First-principles data

1. adsorbate-free Ir (111) facet, surface Ir atom (bonded to 9 Ir, and to 2 C of the adsorbate; 0.1 Å above the adsorbate-free surface's top heavy atom; one of 2 alike) beside intact adsorbed aniline, coverage 0.98 × 10¹⁴ cm⁻²: RPBE ΔSCF on r²SCAN+rVV10 geometries (remark: its lab check passed, but had no case like this) Ir 4f7/2 core-level binding energy relative to EF (calibrated against one experimental peak) 60.66 eV, Ir 4f7/2 binding energy shift relative to the substrate peak -0.15 eV